First-principles data

According to r2SCAN meta-GGA, La diffusion via vacancies in RuSi (Pm-3m, no. 221) (replacing silicon, with a silicon-site vacancy as its partner) has a q_Bader(La) at the transition state of 1.05 e, a μ(La) at the transition state of 0 Bohr magnetons, a relaxation volume at the saddle point of 18.4 Å³, a minimum La-Ru distance at the transition state of 2.67 Å and a minimum La-Si distance at the transition state of 3.00 Å.
At the r2SCAN meta-GGA level, the La_Al defect in AlOs (Pm-3m, no. 221) shows a partial charge on lanthanum from Bader analysis of 0.76 e, a local magnetic moment on La of 0 Bohr magnetons, a trace of the relaxation volume tensor of 13.0 Å³, a minimum La-Os distance of 2.67 Å and a minimum La-Al distance of 3.08 Å.